First-principles data

formula & case & method & remark & smallest-magnitude principal value of the ¹¹B hyperfine tensor [MHz] & boron-11 HFC principal value (second largest in magnitude) [MHz] & ¹¹B hyperfine tensor eigenvalue of largest magnitude [MHz] & part of the ¹¹B hyperfine constant a_iso due to core-electron spin polarization [MHz] \\
\hline
cubic boron nitride & C–C complex (C_N–C_N), charge +1, spin 1/2, about C2v symmetry, nucleus: B with 3 N at 1.56 to 1.57 Å and 1 C at 1.57 Å, 1.57 Å from the atom with the most spin, mean of 4 alike & HSE06 & in a test radical the isotropic part was over 25% off the all-electron value & -5.42 & -7.95 & -9.72 & -0.34 \\
wurtzite aluminum nitride & O–B complex (O_N–B_Al), charge 0, spin 1/2, about Cs symmetry, nucleus: B with 3 N at 1.59 to 1.60 Å and 1 Al at 2.46 Å, part of the defect and with the most spin & HSE06 & in a test radical the isotropic part was over 25% off the all-electron value & 77.2 & 77.3 & 179 & -45.4 \\